Crystal; Space group; Case; Functional; Remark; Result
C14 Laves phase KAu₂; P6₃/mmc; -; r2SCAN meta-GGA; -; "percent change of axes for 1 percent of volume (a) 0.26; percent change of axes for 1 percent of volume (c) 0.49"
NaI₃O₈; P4̄; -; r2SCAN meta-GGA; signs depend on the cell's orientation; "Pockels coefficient (r41) -17.1 pm/V; Pockels coefficient (r51) -6.83 pm/V; Pockels coefficient (r63) -3.63 pm/V; Pockels coefficient (r13) -2.64 pm/V"
Mg₃ZnS₄; P4̄3m; -; r2SCAN meta-GGA; -; "mean phonon frequency (Mg) 264 cm-1; mean phonon frequency (Zn) 141 cm-1; mean phonon frequency (S) 247 cm-1"
AsP₃; Cm; -; HSE06 hybrid DFT; -; "electronic permittivity 8.87; refractive index 2.98; birefringence 0.951; reflectance below the gap 0.247; electronic polarisability 15.6 Å³ per formula unit"
Ba2Se3S; P1; -; r2SCAN+rVV10 and r2SCAN; signs depend on the cell's orientation; "piezoelectric strain coefficient (d11) 0.1 pC/N; piezoelectric strain coefficient (d12) -0.5 pC/N; piezoelectric strain coefficient (d13) 0.2 pC/N; piezoelectric strain coefficient (d14) 3.2 pC/N; piezoelectric strain coefficient (d15) -4.0 pC/N; piezoelectric strain coefficient (d16) 2.1 pC/N"
ZnSn(BO₃)₂; R3̄; -; r2SCAN meta-GGA; -; "rms displacement at 298 K (O, c) 0.084 Å; rms displacement at 298 K (O, perpendicular to c) 0.067 Å"
Ba₂CdB₆O₁₂; R3̄; electrons in the conduction band; HSE06 + SOC; -; "highest power factor over relaxation time (300 K) 3.1 ×10¹⁰ W/(m K² s); highest power factor over relaxation time (600 K) 8.5 ×10¹⁰ W/(m K² s); highest power factor over relaxation time (900 K) 15 ×10¹⁰ W/(m K² s)"
CuCoAlSe₄; P4₁22; -; r2SCAN meta-GGA; -; "highest phonon frequency 329 cm-1; mean phonon frequency 179 cm-1; Debye temperature of the mean phonon frequency 344 K; widest phonon gap 16 cm-1; zero point energy 33.3 meV/atom; isochoric specific heat at 298 K 0.350 J/(g K)"
SrGa₂Se₄; Cccm; at a temperature of 300 K; r2SCAN+rVV10; -; "cubic forces at classical thermal displacements percent of harmonic 18; four phonon percent of heat carrying phonons scattering 7; tunnelling percent of conductivity 4"
Ag₂HgGeSeS₃; Cm; -; r2SCAN + SOC; The undoped crystal's own electrons and holes change the coefficient by 10 μV/K or more up to 10¹⁹ per cm³ at 600 K and up to 10²⁰ at 900 K, and the second set's often at heavier doping and lower temperature too. Those values, of which some even have their sign reversed, hang on the gap, and on giving electrons and holes the same relaxation time. r2SCAN usually makes a gap too narrow. HSE06 gives these bands a gap of 1.04 eV; "undoped Seebeck coefficient (best conducting, 300 K) -371 μV/K; undoped Seebeck coefficient (best conducting, 600 K) -158 μV/K; undoped Seebeck coefficient (best conducting, 900 K) -102 μV/K; undoped Seebeck coefficient (second, 300 K) -649 μV/K; undoped Seebeck coefficient (second, 600 K) -310 μV/K; undoped Seebeck coefficient (second, 900 K) -210 μV/K"
Mo₃Te₂Se₂S₂; P3m1; -; HSE06 + SOC; -; "undoped conductivity over relaxation time (300 K) 18 ×10¹⁸ per Ω m s; undoped conductivity over relaxation time (600 K) 19 ×10¹⁸ per Ω m s; undoped conductivity over relaxation time (900 K) 20 ×10¹⁸ per Ω m s"
BaSnP₂Se₈; P3̄; at a temperature of 300 K; r2SCAN+rVV10; -; "frequency below which heat is carried (50%) 34 cm-1; frequency below which heat is carried (90%) 163 cm-1"
sodalite-type Mg₄P₆N₁₂S; -; electrons in the conduction band; HSE06 + SOC; -; "highest power factor over relaxation time (300 K) 2.8 ×10¹⁰ W/(m K² s); highest power factor over relaxation time (600 K) 7.6 ×10¹⁰ W/(m K² s); highest power factor over relaxation time (900 K) 15 ×10¹⁰ W/(m K² s)"
D0a Cu₃Al; -; -; r2SCAN meta-GGA; -; "resistivity at 300 K (a) 3.5 μΩ cm; resistivity at 300 K (b) 5.0 μΩ cm; resistivity at 300 K (c) 5.2 μΩ cm"
MoSBr; F4̄3m; -; r2SCAN + SOC; "The undoped crystal's own electrons and holes change the coefficient by 10 μV/K or more up to 10¹⁸ per cm³ at 600 K and up to 10²⁰ at 900 K, and the second set's often at heavier doping and lower temperature too. Those values, of which some even have their sign reversed, hang on the gap, and on giving electrons and holes the same relaxation time. r2SCAN usually makes a gap too narrow. HSE06 gives these bands a gap of 1.72 eV; The holes are so heavy that they may hop rather than move in bands, which the calculation assumes"; "undoped Seebeck coefficient (600 K) -849 μV/K; undoped Seebeck coefficient (900 K) -597 μV/K"
K₂O₂; Cmce; holes; r2SCAN + SOC; The holes are so heavy that they may hop rather than move in bands, which the calculation assumes; "Seebeck coefficient at 300 K (doping 1e+18 per cm³) 815 μV/K; Seebeck coefficient at 300 K (doping 1e+19 per cm³) 617 μV/K; Seebeck coefficient at 300 K (doping 1e+20 per cm³) 420 μV/K; Seebeck coefficient at 300 K (doping 1e+21 per cm³) 236 μV/K"